Task: estimate the r2SCAN+rVV10 result for CsRh4Pd6Zn4As4 in I4/mmm.
Answer: B_0 97 GPa

Q: What does r2SCAN meta-GGA give for InGa3Se5 in P1?
A: The E_form is -0.67 eV per atom.

Q: What does r2SCAN meta-GGA give for Pd9Be7Al2 in Cmmm?
A: The B_0 is 179 GPa.

Q: What does HSE06 hybrid DFT give for BaHg3ZnTe5 in P212121?
A: The calculated minimum direct band gap is 0.85 eV.

Task: estimate the r2SCAN+rVV10 result for PbMgIn4Te4I4 in P3m1.
Answer: net magnetization 0.00 μ_B/atom

Task: estimate the r2SCAN meta-GGA result for the (001) surface of PbSiC2 in I-42d (remark: may be polar).
Answer: surface energy 1.26 J/m2

Task: estimate the DFT (PBEsol) result for the (20-25) facet of Sc15VRu8OsPt7 in R3m.
Answer: surface energy 2.10 J/m2

Q: What does r2SCAN+rVV10 give for the (010) facet of KCu4Au4 in Cmmm?
A: The surface energy is 0.54 J/m2.

Q: What does r2SCAN meta-GGA give for Sr2Cu2Al in Immm?
A: The mean atomic volume is 25.1 A^3/atom.

Q: What does r2SCAN+U give for HfV3O9 in Cc (remark: the magnetic order is undecided)?
A: The largest atom-resolved magnetic moment is 0.58 Bohr magnetons, the volume magnetization μ_0M is 0.05 T and the FM stabilisation energy against the most favourable competing order is 0.0 meV per magnetic atom.

Q: What does r2SCAN meta-GGA give for a neutral O vacancy defect in Na3HgRu4O12 in R3?
A: The M_tot(with vacancy) − M_tot(pristine) is -0.55 Bohr magnetons.

Q: What does r2SCAN meta-GGA give for Mo2CuZn2Ge in C2/m?
A: The mean atomic volume is 13.6 A^3/atom.

Task: estimate the r2SCAN meta-GGA result for KTa4BTe4 in Ima2.
Answer: net magnetization 0.00 μ_B/atom

Task: estimate the r2SCAN+rVV10 result for Cs2CuAu2 in Cmce.
Answer: mean atomic volume 29.5 A^3/atom

Q: What does r2SCAN+rVV10 give for Li2CuF4 in Fd-3m (remark: the magnetic order is undecided)?
A: The largest atom-resolved magnetic moment is 0.77 Bohr magnetons, the volume magnetization μ_0M is 0.00 T and the FM stabilisation energy against the most favourable competing order is -1 meV per magnetic atom.

Task: estimate the r2SCAN meta-GGA result for KLiBa2B12Se2 in Imm2.
Answer: density ρ 3.99 g/cm3, formation energy with respect to competing phases 47 meV atom⁻¹, atomization energy per atom 5.42 eV per atom and N(E_F) 0.03 per eV per atom